Simulation summary

At the r²SCAN+rVV10 level, Ta₃Al₃Bi₄ in P4/mmm shows a volume per atom of 23.2 Å³ per atom.
According to r²SCAN, RhSCl in P3m1 has a modulus of rigidity of 16 GPa and a Young's modulus (Y) of 40 GPa.
At the r²SCAN+rVV10 level, CO₂ in Pa3̄ shows a D_calc of 1.81 g/cc, an energy relative to competing phases of -215 meV per atom and a cohesive energy of 5.83 eV per atom. Experimentally, it has a density of 1.565 g/cm³ (solid, 193 K).
According to r²SCAN+rVV10, B2O2S in Cm has a volume per atom of 14.9 Å³ per atom.
At the r²SCAN+U level, Mn5SiO12 in Cmmm shows a D_calc of 5.08 g/cc and an energy relative to competing phases of 40 meV per atom.
According to r²SCAN+rVV10, the (213̄0) surface plane of KCuTe in P6₃/mmc has an E_surf of 0.51 J/m2.
At the HSE06+MBD-FI (on r²SCAN+rVV10's structures) level, Sc₃Zr₃Si₂P₄S₂₄Cl in P1 (scheme: MBD-FI, parts: chains) shows an interchain binding energy (HSE06+MBD-FI) of 281 meV/Å.
At the r²SCAN+rVV10 level, Sn2(PO4)F in P4/nmm shows a D_calc of 4.52 g/cc, an energy relative to competing phases of 234 meV per atom and a cohesive energy of 4.72 eV per atom.
According to r²SCAN, Sc₆O₅ in Cmmm has a volume per atom of 12.1 Å³ per atom.
At the r²SCAN+U level, Y₂NiSiO₆ in I4₁/acd shows a net magnetic moment μ of 0.00 Bohr magnetons per atom.
According to r²SCAN, MgInSiN₃ in Cc has a theoretical minimum direct band gap of 2.90 eV.
At the HSE level, Fe₂VO₅ in Cc shows a max. atomic moment of 3.95 Bohr magnetons, a saturation magnetization of 0.00 T and an energy change from FM to the most stable non-FM ordering of -116 meV per magnetic atom.